Simulation summary

Within PBEsol, Ba2PbS3 (space group #164) (remark: without LO-TO splitting) is found to have a top optical phonon of 235 cm-1.
La3Zn2Ga4 (space group C2/m) was studied in PBEsol, where its calculated band gap equals 0.0 eV.
Within OFR2, Ta2PtSi2 (space group #71) is found to have an energy of formation of -0.6 eV/atom.
CdSnO2 (space group #31) (-0.75% uniaxial strain along [010]) was studied in r2SCAN+rVV10, where its lattice constant a equals 3.266 Å, its lattice constant b equals 11.21 Å, its lattice constant c equals 3.359 Å, its density equals 7.107 g/cm³, its mean distance to the nearest neighbour equals 2.247 Å and its shortest distance from Sn to its first shell of neighbours equals 2.158 Å.
Within r2SCAN, Sr3As2 (space group #71) (remark: without LO-TO splitting) is found to have a top optical phonon of 158 cm-1.
Within HSE06+D3(BJ), C20H28Br2O4 (space group #14) (remark: doubtful: the cell isn't fully relaxed) is found to have an energy of formation of -0.2 eV/atom.
Au2GaSn2 (space group #36) was studied in HSE06, where its density of states within about 0.2 eV of the Fermi level equals 0.221 states/eV per atom.
Ga4BP5 (space group #160) was studied in vdW-DF2, where its energy of formation equals -0.3 eV/atom.